Computed values

Within DFT (PBEsol), the (110) surface of Ti3Nb2Ru5 [P2/m] (11.2 Å film) is found to have a surface energy γ of 2.86 J/m2.

The (110) surface of Fe4ZnGa [C2/m] (10.5 Å film) was studied in HSE06 hybrid DFT (remark: doubtful: it includes the strain energy of another functional's geometry), where its surface energy γ equals 1.78 J/m2.

The (100) facet of CoBaSi [P4/nmm, #129] (7.8 Å film) was studied in r2SCAN meta-GGA, where its surface energy γ equals 0.95 J/m2.

Within HSE06 hybrid DFT, the (10-10) facet of Cu2Ni7 [P-62m, #189] (11.7 Å film) (remark: doubtful: it includes the strain energy of another functional's geometry) is found to have a surface energy γ of 1.36 J/m2.

The (110) facet of ZnIrTaMg [F-43m, #216] (8.9 Å film) was studied in DFT (PBEsol), where its surface energy γ equals 1.91 J/m2.

Within r2SCAN meta-GGA, the (0001) surface of Ba3AlN3 [P63/m] (11.1 Å film) is found to have a surface energy γ of 0.45 J/m2.

Within SevenNet-l3i5 (machine-learned potential), the (100) facet of Nb2ScSi2 [P4/mbm, #127] (17.1 Å film) is found to have a surface energy γ of 1.98 J/m2.

The (10-10) facet of Ag3Pt2Sc3 [P-62m, #189] (6.3 Å film) was studied in r2SCAN meta-GGA, where its surface energy γ equals 1.80 J/m2.

The (010) facet of MoW4Ta2 [Cm, #8] (6.7 Å film) was studied in PET-OMat-S (machine-learned potential), where its surface energy γ equals 2.98 J/m2.

The (100) facet of Al2CuNiRu [I4mm, #107] (5.9 Å film) was studied in HSE06 hybrid DFT (remark: doubtful: it includes the strain energy of another functional's geometry), where its surface energy γ equals 2.43 J/m2.

The (0001) facet of Zn6CuHf2 [P-3m1, #164] (11.1 Å film) was studied in DFT (PBEsol), where its surface energy γ equals 1.35 J/m2.

Within DFT (PBEsol), the (100) surface of LaRuIrB2 [I-4m2] (3.9 Å film) is found to have a surface energy γ of 2.21 J/m2.

Within HISS, the (100) surface of Pu2Ni2Sn [P4/mbm] (3.5 Å film) (remark: not the ground state; doubtful: it includes the strain energy of another functional's geometry) is found to have a surface energy γ of 1.02 J/m2.

The (100) facet of AlPd2Sr [Pmmn, #59] (8.6 Å film) was studied in vdW-DF (remark: doubtful: it includes the strain energy of another functional's geometry), where its surface energy γ equals 0.99 J/m2.

Within PET-OMat-S (machine-learned potential), the (010) facet of Ni2Pt [Cmcm, #63] (11.0 Å film) is found to have a surface energy γ of 2.03 J/m2.

The (010) facet of Sn2Pb3SeTe4 [Imm2, #44] (12.6 Å film) was studied in DFT (PBEsol), where its surface energy γ equals 0.21 J/m2.